DFT results

| Compound | Space group | Case | Theory | Remark | Ionisation energy [eV] | observed |
|---|---|---|---|---|---|---|
| Pt3TeS2Se3 | - | nanosheet | MGGAC | doubtful | 6.08 | - |
| rhombohedral ordered Cd0.5Zn0.5Se(11-20) surface | R3m, No. 160 | 10.3 Å thick | HSE06 | - | 6.29 | - |
| hexagonal lithium iodate(10-10) surface | - | 14.0 Å thick | SCAN | - | 6.78 | - |
| monoclinic BaZrWN4 (barium zirconium tungsten nitride) | P21/m, No. 11 | (110)-oriented surface, 8.0 Å thick | r2SCAN | doubtful: the cells may differ in a second way, such as a distortion that only some of them made, so their differences needn't come from the stated change | 3.78 | - |
| tetragonal ordered PbSe0.5Te0.5(101) surface | I41/amd, No. 141 | 11.2 Å thick | HSE06 | - | 4.76 | - |
| fluorite calcium difluoride(311) surface | - | 16.3 Å thick | HISS | - | 9.68 | CaF2 (Fm-3m): ionisation energy 11.96 eV (printed as work function, Fermi energy plus half the gap) |
| tetragonal RbSrCl2Br(100) surface | P4/mbm, No. 127 | 11.4 Å thick | HSE06 | - | 7.55 | - |
| orthorhombic strontium dioxide(010) surface | Immm, No. 71 | 10.9 Å thick | r2SCAN | - | 3.89 | - |
| monoclinic AsSBr | P21/m, No. 11 | nanosheet, 2-layer | rVV10 | - | 6.42 | - |
| Sr2ScNbO6 | P21/c | (010) surface, 11.4 Å film | HSE06 | - | 6.75 | - |
| orthorhombic bismuth manganese trioxide(100) surface | - | 11.2 Å thick | r2SCAN | - | 5.07 | - |
| monoclinic In2F3 (indium fluoride) | C2/m, No. 12 | (010)-oriented surface, 4.3 Å thick | r2SCAN | - | 5.85 | - |
| rhombohedral VSe2H | R3m, No. 160 | nanosheet, 3-layer | rVV10 | - | 5.53 | - |
| triclinic zinc metatitanate(110) surface | P-1, No. 2 | 11.7 Å thick | r2SCAN | - | 6.31 | - |
| trigonal HgBiAs (mercury bismuth arsenide) | P3m1, No. 156 | (11-20)-oriented surface, 8.2 Å thick | r2SCAN+SOC | - | 4.56 | - |
| trigonal Na2H6PtO6 | P-3, No. 147 | nanosheet, 2-layer | rVV10 | - | 4.93 | - |
| rhombohedral CdAt2 | R-3m, No. 166 | nanosheet, 3-layer | PBEsol+D3 | - | 5.70 | - |
| Bi2Sb4SeTe8 | C2/m | sheet, 1 layer | HSE06+D3(BJ) | - | 5.29 | - |
| tetragonal indium monophosphide(001) surface | P42/mnm, No. 136 | 6.2 Å thick | HSE06 | - | 5.48 | InP (F-43m): ionisation energy 5.85 eV |
| monoclinic zirconium(IV) oxide(010) surface | C2/m, No. 12 | 11.8 Å thick | PBEsol | - | 6.50 | - |
| ZrTiSe4 | C2/m | sheet, 1 layer | r2SCAN+D3(BJ) | - | 5.62 | - |
| monoclinic In3NAsSb(010) surface | Cm, No. 8 | 8.2 Å thick | r2SCAN+SOC | - | 5.04 | - |
| monoclinic NaSnF2Br(010) surface | P21/m, No. 11 | 8.1 Å thick | PBEsol | - | 5.64 | - |
| orthorhombic CaO3 (calcium oxide) | Aea2, No. 41 | (010)-oriented surface, 9.1 Å thick | HSE06 | - | 6.02 | - |